Computed values

Crystal	Case	Method	Result
gas-phase reaction Ta(NH2)3I2 + NH3 → Ta(NH2)4I + HI	-	ωB97X-D3(BJ)	Ta-I distance (reacting bond in the first reactant) 2.71 Å; Ta-I Mayer bond order (reacting bond in the first reactant) 0.94; Hirshfeld charge on the Ta in the first reactant 0.64 e; H-N distance (reacting bond in the second reactant) 1.01 Å; H-N Mayer bond order (reacting bond in the second reactant) 1.00
first-order saddle point on the gas-phase protolysis pathway from TaClI4 + HCl to TaCl2I3 + HI	singlet path	ωB97X-D3(BJ)	Ta-I distance (breaking bond) 2.92 Å; Ta-I Mayer bond order (breaking bond) 0.61; H-Cl distance (breaking bond) 1.63 Å; H-Cl Mayer bond order (breaking bond) 0.35; Ta-Cl distance (forming bond) 2.54 Å; Ta-Cl Mayer bond order (forming bond) 0.67
the transition state of the gas-phase ligand exchange TaHI4 + AlH3 → TaH2I3 + AlH2I	singlet path, step 2 of 2	ωB97X-D3(BJ)	Ta-I distance (bond that the reaction breaks) 2.83 Å; Ta-I Mayer bond order (bond that the reaction breaks) 0.70; Al-H distance (bond that the reaction breaks) 2.11 Å; Al-H Mayer bond order (bond that the reaction breaks) 0.15; Ta-H distance (bond that the reaction forms) 1.75 Å; Ta-H Mayer bond order (bond that the reaction forms) 0.75